First-principles data

Q: What does r²SCAN give for Mg on Ga's site in beta-Ga2O3 (space group C2/m) (charge -1, at a 6-fold site of Ga, Cs symmetry, atom: the defect's Mg, with 6 O as neighbours)?
A: The single-atom (Einstein) wavenumber (stiffest axis, with all other atoms held) is 397 cm-1, the single-atom (Einstein) wavenumber (middle axis, with all other atoms held) is 393 cm-1 and the single-atom (Einstein) wavenumber (softest axis, with all other atoms held) is 332 cm-1.